When the aqueous cleavage of the Si-O bond of SiF3-OSi(OH)F2 (a cluster model of SiO2) by HF with H3O⁺ (3 further explicit waters, etchant at 1 mol/L, its parts already together, associative path) is calculated with ωB97M-V/SMD//B3LYP-D4 (remark: this method missed its lab check), the Gibbs free energy of the fourth transition state (Si-O bond cleavage) relative to the separated reactants at 25 °C is 29.8 kJ/mol and the relative free energy of the product complex (PC) at 25 °C, with the sum of the isolated reactants set to zero is 24.7 kJ/mol.
We ran ωB97M-V/C-PCM//B3LYP-D4 on aqueous Si-O scission with F⁻ as the etching species (Si(OSiH3)F2-OSiH3 cluster for SiO2) (6 further explicit waters, etchant at 1 mol/L, associative path) (remark: this method missed its lab check) and found that its Gibbs free energy of the fourth transition state (H transfer) relative to the separated reactants at 25 °C is 24.8 kJ/mol, its ΔG(separated reactants → adduct Int4) at 25 °C is 19.7 kJ/mol, its G_rel of the 5th TS (Si-O bond scission, T = 25 °C, referenced to separated reactants) is 21.2 kJ/mol and its relative free energy of the product complex (PC) at 25 °C, with the sum of the isolated reactants set to zero is -4.0 kJ/mol.
We ran r2SCAN-D4/SMD//B3LYP-D4 on HF-mediated Si–N bond cleavage in the SiF3-NHSiH3 cluster model of SiN_x in water (2 further explicit waters, etchant at 1 mol/L, associative path) (remark: this method missed its lab check; no saddle was found, so a constrained structure stands in for it) and found that its Gibbs free energy of the fourth transition state (Si-N bond cleavage) relative to the separated reactants at 25 °C is -12.5 kJ/mol.
We ran ωB97M-V/SMD//B3LYP-D4 on the aqueous cleavage of the Si-O bond of Si(NH2)2(OH)-OSiH3 (a cluster model of silicon oxynitride) by H3PO4 with H3O⁺ (3 further explicit waters, etchant at 1 mol/L, its parts already together, associative path) (remark: this method missed its lab check; in ωB97M-V/SMD it lies below a neighboring minimum, so is no barrier from that side) and found that its Gibbs free energy of the fourth transition state (H transfer) relative to the separated reactants at 25 °C is -24.1 kJ/mol, its relative free energy of the H-transfer TS6 with respect to the isolated reactants at 25 °C is -76.2 kJ/mol and its Gibbs energy of the seventh transition state relative to the separated reactants, H transfer, 25 °C is -59.9 kJ/mol.
When the tin silicate model compound SiF3-OSn(OH)3 undergoing Si–O cleavage by OH⁻ in aqueous medium (3 further explicit waters, etchant at 1 mol/L, associative path) is calculated with ωB97M-V/C-PCM//B3LYP-D4 (remark: this method missed its lab check; in ωB97M-V/SMD it lies below a neighboring minimum, so is no barrier from that side; includes the metal's uptake of water; the metal may hold too few waters; forms with a further bridge, which can be much lower, were left out), the Gibbs free energy of the fourth transition state (H transfer) relative to the separated reactants at 25 °C is -124.6 kJ/mol.
When the wet-etch step in which OH⁻(aq) cleaves the Si-Si bond of SiF3-SiF3 (cluster model of Si) (3 further explicit waters, etchant at 1 mol/L, associative path) is calculated with ωB97M-V/C-PCM//B3LYP-D4 (remark: this method missed its lab check; in ωB97M-V/SMD it lies below a neighboring minimum, so is no barrier from that side), the Gibbs energy of the fourth transition state relative to the separated reactants (Si-O forms and 2 H transfers, 25 °C) is -105.5 kJ/mol.
When the aqueous cleavage of the Si-N bond of SiF3-N(SiH3)2 (a cluster model of silicon nitride) by water (helped by acetic acid) (3 further explicit waters, etchant at 1 mol/L, associative path) is calculated with ωB97M-V/SMD//B3LYP-D4 (remark: this method missed its lab check), the Gibbs free energy of the fourth transition state (Si-N bond cleavage) relative to the separated reactants at 25 °C is 9.2 kJ/mol and the relative free energy of the product complex (PC) at 25 °C, with the sum of the isolated reactants set to zero is -13.9 kJ/mol.
We ran ωB97M-V/C-PCM//B3LYP-D4 on the aqueous-phase reaction of HF2⁻ with Ge(OH)2F-GeH3 (Ge cluster model) that breaks the Ge-Ge bond (3 further explicit waters, etchant at 1 mol/L, associative path) (remark: this method missed its lab check; in ωB97M-V/SMD it lies below a neighboring minimum, so is no barrier from that side) and found that its Gibbs free energy of the fourth transition state (H transfer) relative to the separated reactants at 25 °C is 103.3 kJ/mol.